DFT results

Formula & Symmetry & Theory & Result \\
\hline
CuHg2GaTe4 & I-42m & HSE06+SOC & conduction-band effective mass along the lightest axis 0.044 m_e; maximum electron effective mass m*e,max over all directions 0.060 m_e; me* (DOS) 0.042 m_e; effective density of states in the conduction band at 300 K 2.2e+17 cm⁻³; effective mass (holes) 0.28 m_e; smallest eigenvalue of the hole effective mass tensor 0.24 m_e \\
Ba2PdO2F2 & I4/mmm & hybrid DFT (HSE06) & conduction-band effective mass along the lightest axis 0.15 m_e; me* (DOS) 0.92 m_e; effective density of states in the conduction band at 300 K 2.2e+19 cm⁻³; effective mass (holes) 2.1 m_e; smallest eigenvalue of the hole effective mass tensor 1.4 m_e; hole DOS mass mdh 7.6 m_e \\
NZP-type SrTi4(PO4)6 & - & HSE06+SOC & conduction-band effective mass along the lightest axis 14 m_e; maximum electron effective mass m*e,max over all directions 35 m_e; me* (DOS) 24 m_e; effective density of states in the conduction band at 300 K 2.9e+21 cm⁻³; effective mass (holes) 14 m_e; smallest eigenvalue of the hole effective mass tensor 9.7 m_e \\
RuNbO4 & I41md & hybrid DFT (HSE06) & conduction-band effective mass along the lightest axis 0.72 m_e; maximum electron effective mass m*e,max over all directions 8.3 m_e; me* (DOS) 1.5 m_e; effective density of states in the conduction band at 300 K 4.6e+19 cm⁻³; effective mass (holes) 1.7 m_e; smallest eigenvalue of the hole effective mass tensor 1.4 m_e \\
CaCuSb & P63/mmc & HSE06+SOC & conduction-band effective mass along the lightest axis 0.37 m_e; maximum electron effective mass m*e,max over all directions 0.85 m_e; me* (DOS) 2.1 m_e; effective density of states in the conduction band at 300 K 7.6e+19 cm⁻³; effective mass (holes) 0.12 m_e; smallest eigenvalue of the hole effective mass tensor 0.090 m_e \\
Cu9SbAs2S12 & I-42m & HSE06+SOC & conduction-band effective mass along the lightest axis 0.41 m_e; maximum electron effective mass m*e,max over all directions 1.1 m_e; me* (DOS) 0.74 m_e; effective density of states in the conduction band at 300 K 1.6e+19 cm⁻³; effective mass (holes) 0.69 m_e; smallest eigenvalue of the hole effective mass tensor 0.66 m_e \\
CuIn2AsS2 & I-4m2 & HSE06+SOC & conduction-band effective mass along the lightest axis 0.090 m_e; maximum electron effective mass m*e,max over all directions 0.10 m_e; me* (DOS) 0.090 m_e; effective density of states in the conduction band at 300 K 6.8e+17 cm⁻³; effective mass (holes) 0.90 m_e; smallest eigenvalue of the hole effective mass tensor 0.84 m_e \\
Magnéli phase V7O13 & - & hybrid DFT (HSE06) & conduction-band effective mass along the lightest axis 1.7 m_e; maximum electron effective mass m*e,max over all directions 33 m_e; me* (DOS) 3.0 m_e; effective density of states in the conduction band at 300 K 1.3e+20 cm⁻³; effective mass (holes) 2.7 m_e; smallest eigenvalue of the hole effective mass tensor 1.4 m_e \\